r2SCAN+rVV10 predicts that Ba-alloyed SrTiO<sub>3</sub> perovskite with 4 Ba on the Sr sublattice per 8 formula units (one quasi-random cell, (001) film at 0% biaxial strain, space group Cc, pseudocubic axes a ≤ b) (remark: not checked against measurements; for one orientation of the dopants; the cell is polar, so this may be a frozen ferroelectric's response; omits the quantum motion that keeps real SrTiO3 non-polar; includes local shifts around the defects) has an ionic polarisation using formal charges of 18.1 μC cm⁻².

DFT (PBEsol) predicts that non-polar orthorhombic (Pbcn) HfO2 with Y on 3.12% of the cation sites and F on 1.56% of the anion sites (stress-free, one quasi-random Hf31YO63F cell) (remark: not checked against measurements) has a shortest cell edge in the pseudocubic setting of 4.918 Å, a pseudocubic lattice parameter b<sub>pc</sub>, with a<sub>pc</sub> ≤ b<sub>pc</sub> ≤ c<sub>pc</sub> of 5.210 Å and a longest pseudocubic lattice constant of 5.716 Å.

optB88-vdW//rev-vdW-DF2 gives SiH3I adsorbed on Cu(111) (remark: the same calculation in rev-vdW-DF2 missed its lab check on binding energies) a ΔG<sub>ads</sub> (harmonic approximation, 200 °C, 10 Pa) of 0.67 eV, a ΔG<sub>ads</sub> (harmonic approximation, 300 °C, 10 Pa) of 0.92 eV and a ΔG<sub>ads</sub> (harmonic approximation, 400 °C, 10 Pa) of 1.17 eV.

r2SCAN with half a core hole predicts that an O atom (neighbours Ga at 1.88 Å (which has 4 O), Ga at 1.89 Å (3 O), Ga at 1.92 Å (4 O); 3.01 Å from the defect) at an O vacancy (charge 0; the missing O was bonded to 1 In and 2 Ga; nearest metals Ga at 1.7 Å, In at 1.9 Å, Ga at 2.4 Å, In at 3.3 Å and Ga at 3.4 Å) in InGaZnO<sub>4</sub> (amorphous, quench rate = 3 K/ps) (broadened by 1 eV, energy scale aligned to the experimental peak of ZnO) (remark: such values missed their lab check; a learned potential made the glass) has an O K-edge XANES onset energy at σ = 0.25 Mb of 532.91 eV, a center of gravity of the O K-edge absorption from 528 to 548 eV of 539.28 eV, an O K-edge XANES peak energy (peak 1 of 2) of 535.6 eV and an O K-edge absorption peak energy (2nd of 2 peaks) of 539.0 eV.

harmonic transition-state theory on RPBE//rev-vdW-DF2 gives CH<sub>4</sub>(ads) → CH<sub>3</sub>(ads) + H(ads) on Al-terminated Al<sub>3</sub>Ta(110) a 200 °C forward rate constant, log10(k/s⁻¹) of -7.0, a 300 °C forward rate constant, log10(k/s⁻¹) of -3.9, a 400 °C forward rate constant, log10(k/s⁻¹) of -1.8, a log10(k<sub>rev</sub>/s⁻¹) at 300 °C, per site at unit coverages of 2.8 and a reactive sticking coefficient at 300 °C (log10) of -17.0.

r2SCAN+rVV10 gives the reaction O-H* + MoO2Cl2 → O-MoO2Cl* + HCl at a full inhibitor layer of butylphosphonic acid (bound by BuPO3H2 + OH* → PC4H10O3* + H2O; 0.7 per nm²) on methyl-functionalized amorphous SiO<sub>2</sub> (model of SiOCH) with 2.8 Si-CH<sub>3</sub>/nm² and 1.4 OH/nm² (supercell area of 1.45 nm²) (remark: an unconfirmed saddle; one patch of a glass that a learned potential made; the slab may have a lower form) a transition-state H–Cl distance (reacting atoms) of 1.45 Å, a transition-state Mo–O distance (reacting atoms) of 2.02 Å, a transition-state O–H distance (reacting atoms) of 1.33 Å and a transition-state Mo–Cl distance (reacting atoms) of 2.78 Å.

r2SCAN meta-GGA predicts that an interstitial chlorine atom (Cl<sub>i</sub>) in Zr<sub>4</sub>Al<sub>3</sub> intermetallic (space group #191) (remark: a host atom left its site as it relaxed) has an Ω<sub>rel</sub> (supercell size: 189 sites) of 21.7 Å^3, a separation between the defect atom and its nearest Al neighbour of 2.21 Å and a Bader charge of the Cl defect atom of -1.22 e.

r2SCAN meta-GGA gives Cu migration by the vacancy mechanism in W (space group Im-3m) (on W's site, paired with a vacancy of W) a Q<sub>Bader</sub>(Cu), lowest-energy state of -0.23 e, a m_Cu, lowest-energy state of 0.0 Bohr magnetons, a defect relaxation volume in the ground state of -8.1 Å^3 and a minimum Cu-W distance in the ground state of 2.70 Å.

DFT (PBEsol) gives a single Rh adatom at a B step (with a triangular microfacet), with Mg in every second site of its edge, of Rh(111) (remark: the adatom is metastable, as it's lower once it enters or rearranges the surface; the added element's arrangement is assumed) a first-neighbor distance to Rh at the foot of the step of 2.47 Å, a Bader charge at the foot of the step of -0.26 e and a magnitude of the Hirshfeld-partitioned spin moment at the step foot of 0.00 Bohr magnetons.

DFT (PBEsol) predicts that rutile-structured TiO<sub>2</sub> ((101) film clamped to the lattice of SnO2, space group Pc, the ideal rutile cell's axes, single domain at 0 K and fixed strain) (remark: the same calculation in r2SCAN+rVV10 missed its lab check; the cell is polar, so this may be a frozen ferroelectric's response; r2SCAN+rVV10 missed a lab check of how strain shifts anatase's soft mode; undoped rutile TiO2 comes out much too soft) has an out-of-plane induced polarization at 1 MV/cm (softer sense) of 20.46 μC cm⁻² and an electrostatic energy density stored at 1 MV/cm in the dielectrically softer direction along the film normal of 10.68 J/cm³.

a mean-field microkinetic model on r2SCAN+rVV10//rev-vdW-DF2 (worse than guessing on published processes) gives three-step thermal ALD of TiAl on the aluminum-terminated (110) surface of γ-TiAl with Ti(CH<sub>3</sub>CH(CH<sub>3</sub>)O)4, Al(CH<sub>3</sub>)<sub>2</sub>Cl and H<sub>2</sub> dosed in that order (doses: 10 Pa for 2 s then 100 Pa for 10 s then 100 Pa for 10 s, with 5 s purges) (remark: this model missed its lab check; the model has no sink for the precursor's carbon, so any that stays limits growth; some by-products' volatility is assumed; saturation is unsure, as dense layers rebuild the surface; the slab's lower magnetic state isn't used; the cycles deposit an excess of the co-reactant's metal, with solid Al2O3 favoured; the co-reactant alone keeps depositing its own metal) a net number of Al atoms deposited per unit area per cycle at 400 °C of 110 atoms/nm² and a net number of Ti atoms deposited per unit area per cycle at 400 °C of 0.00 atoms/nm².

HSE06//r2SCAN+rVV10 gives the removal of one surface atom as SiBr(g) on initially bare Si0.5Ge0.5(100), with buckled dimers (p(2×2)), after adsorbing 1.6 Br per nm² (cell area 1.23 nm²) (remark: not checked against measurements; an upper bound; one random arrangement of the alloy) an energy of removal at the most favourable site found, using surface ligands where any are needed of 4.77 eV.

r2SCAN on r2SCAN+rVV10 geometries predicts that an N atom (bonded to 2 C and Sn) of intact adsorbed Sn(NMe2)4 on bare, unpassivated (110) NiAl (adsorbed at a surface density of 1.08 × 10¹⁴ per cm²) (remark: partly dissociated, with a bond stretched by over 18%) has a Bader charge on N in the ground state of -1.30 e.

ωB97M-V//ωB97X-D3(BJ) gives the gas-phase dissociative electron attachment e⁻ + Ni(EtCp)F → Ni(EtCp) + F⁻ (remark: not checked against measurements) a thermochemical threshold at 0 K of 1.85 eV.

HSE06 hybrid DFT predicts that a Si atom (bonded to 3 Si at 2.31 to 2.35 Å; 0.0 Å from the defect's centre; 0.6 Å into the Si from the interface) at a Si dangling bond (backed by three Si, a model of the Pb1 centre) (charge 0; spin moment 1 μB; 0.6 Å into the Si from the interface) in a stack of (001) silicon with a nitrided SiO<sub>2</sub> dielectric (remark: one small model of the interface) has a ground-state Si partial charge from intrinsic atomic orbitals of -0.10 e.

r2SCAN+rVV10 gives the reaction Si-Si + H2 → Si-H + H-Si of one molecule with one Si-Si bond in hydrogenated amorphous silicon carbide (SiC:H) with 42% H (modelled as Si40C44H60) (at one 2.28 Å bond picked as typical, with the attacked Si bonded to 2 C and 2 Si, and the leaving Si to 3 C and 1 Si at angles of 103°, 112° and 117° to the bond, in the product) (remark: the glass is a bond-switching model) a Bader atomic charge Q of the attacked silicon centre of 2.17 e, a Bader charge on the leaving Si atom of 2.70 e, an AIM charge on the attacking hydrogen atom from the reactant molecule of -0.67 e and a net atomic charge of the transferred H from Bader analysis of -0.70 e.

optB88-vdW//rev-vdW-DF2 predicts that the decomposition step of surface-bound cyclic CH<sub>2</sub>CH<sub>2</sub>CH<sub>2</sub>CH<sub>2</sub>CH<sub>2</sub>CH<sub>2</sub> to cyclic CH<sub>2</sub>CH<sub>2</sub>CH<sub>2</sub>CH<sub>2</sub>CH<sub>2</sub>CH plus adsorbed H on Mo(321) (remark: not checked against measurements) has a reaction energy with each species adsorbed separately of -0.68 eV.

r2SCAN meta-GGA predicts that a Zn atom (bonded to 5 O; to 4 O without the defect; 2.11 Å from the defect) at an O vacancy holding one H (charge +1; as H on metal; the missing O was bonded to 1 In and 3 Zn; nearest metals Zn at 1.9 Å, Zn at 2.0 Å, Zn at 2.1 Å, Zn at 2.7 Å and In at 3.0 Å) in amorphous In-Zn oxide (In:Zn = 1:1) (remark: not checked against measurements; a learned potential made the glass; includes a lasting rearrangement of the glass; without the cell's charged background, about 0.2 eV higher per unit of positive charge; with the core hole its sign may differ) has an initial-state Zn 1s core-level shift (CLS) from the mean Zn binding energy in the defect-free film of -0.12 eV and an initial-state Zn 1s core-level binding energy shift relative to the same atom in the defect-free structure of -0.14 eV.

r2SCAN-D4//ωB97X-D3(BJ) gives the gas-phase dissociation TaF4(OiPr) → TaF3(OiPr) + F (remark: not checked against measurements) a D_0 of 6.14 eV.

r2SCAN meta-GGA predicts that an O vacancy (charge +1; the missing O was bonded to 3 In and 1 Zn; nearest metals In at 2.0 Å, In at 2.3 Å, Zn at 2.4 Å, In at 2.4 Å and Zn at 3.2 Å) in In-Ga-Zn oxide (amorphous, 4:1:1 metal atomic ratio) (remark: not checked against measurements; a learned potential made the glass; it may ionize in a larger cell; this form is never the stable one in HSE06) has a standard deviation of the complete electron paramagnetic resonance line shape from hyperfine coupling to indium, gallium and hydrogen nuclei of 274.1 mT, a standard deviation of the full EPR spectrum due to In, Ga and H hyperfine splittings excluding the largest-contributing nucleus of 52.8 mT and a normalized participation ratio of the spin density (~170-atom cell) of 0.070.

r2SCAN meta-GGA predicts that an extra Rh atom in amorphous Ru80P20 (relaxed from the largest voids, mean over sites) (remark: not checked against measurements; a learned potential made the glass) has a formation energy with μ_Rh = E(bulk Rh) of 0.50 eV.

r2SCAN meta-GGA predicts that lithium interstitial at the In-core Lomer edge dislocation in indium phosphide InP (space group #216) (Burgers vector 1/2⟨110⟩, line along ⟨110⟩, glide plane (001), core structure: 5/7 ring, one defect per 16.7 Å of line) (remark: this method missed its lab check in Si; includes the potential of a charged line, which depends on the cell; the crystal between the cell's cores is strongly sheared) has a segregation energy to the dislocation for charge state +1, sign chosen so that positive means attraction of 0.47 eV.

r2SCAN meta-GGA predicts that an O atom (bonded to 2 In and 1 Zn; 3.27 Å from the defect) at an O vacancy holding two H (charge 0; as two H on metals; the missing O was bonded to 1 In, 1 Ga and 1 Zn; nearest metals Ga at 2.2 Å, Zn at 2.2 Å, In at 2.3 Å, Zn at 3.3 Å and Zn at 3.5 Å) in In-Ga-Zn oxide (amorphous, 1:3:6 metal atomic ratio) (remark: not checked against measurements; a learned potential made the glass; with the core hole its sign may differ) has an initial-state O 1s core-level shift (CLS) from the mean O binding energy in the defect-free film of -0.50 eV and an initial-state O 1s core-level binding energy shift relative to the same atom in the defect-free structure of -0.06 eV.

HSE06 hybrid DFT predicts that oxygen vacancy near the a-Al<sub>2</sub>O<sub>3</sub>/a-InGaZnO<sub>4</sub> interface (distance to interface 2 = 5.1 Å, in a-Al<sub>2</sub>O<sub>3</sub>, Al coordination number 3) (remark: one site in one model; one charge is only metastable; includes a wider rearrangement of the stack; not converged with the cell's size; a lower structure may be missing; this method missed its lab check) has a thermodynamic transition level ε(+2/+1) relative to the valence band maximum of amorphous InGaZnO<sub>4</sub> of 4.88 eV, a (+2/+1) charge transition level below the CBM of amorphous InGaZnO<sub>4</sub> of -2.25 eV, a thermodynamic transition level ε(+2/+1) relative to the valence band maximum of amorphous Al<sub>2</sub>O<sub>3</sub> of 4.57 eV, a (+2/+1) charge transition level below the CBM of amorphous Al<sub>2</sub>O<sub>3</sub> of 0.87 eV, a thermodynamic transition level ε(+2/0) relative to the valence band maximum of amorphous InGaZnO<sub>4</sub> of 3.99 eV and a (+2/0) charge transition level below the CBM of amorphous InGaZnO<sub>4</sub> of -1.37 eV.